Calculated properties

compound	symmetry	system	theory	result
GaAuZr4	P4/mcc	Ga_i (q = 0), supercell size: 24 atoms	vdW-DF-C09	D(E) averaged from about 0.4 eV below to about 0.4 eV above EF 1.030 states/eV per atom
NiPt5GeSi2 (100) surface	I-4m2	3.9 Å slab	HISS	computed band gap 0.0 eV
Hg5Mn2 (100) surface	P4/mbm	9.7 Å slab	DFT-PBEsol	γ_surf 0.7 J m⁻²
InAg2Au	P4/mmm	Ne_i (q = 0), supercell size: 32 atoms	r2SCAN+D3(BJ)	D(E) averaged from about 0.4 eV below to about 0.4 eV above EF 0.289 states/eV per atom
Au2SeCl2	P-1	-	DFT-r2SCAN	enthalpy of formation -0.3 eV per atom
MoCu2Cl6	R-3	-	DFT (LDA)	D(E) averaged from about 0.2 eV below to about 0.2 eV above EF 0.477 states/eV per atom; spin polarization near the Fermi level 99.98 %; largest atomic spin magnetic moment 1.635 μ_B
Pd8MgCa3	R3m	Hf_Ca (next to 3 Ca, 1 Mg and 12 Pd), 1 of 12 replaced	HISS	D(E) averaged from about 0.4 eV below to about 0.4 eV above EF 0.359 states/eV per atom
delta-Al3Pd2 (11-20) surface	-	6.3 Å slab	DFT-PBEsol	workfunction 4.7 eV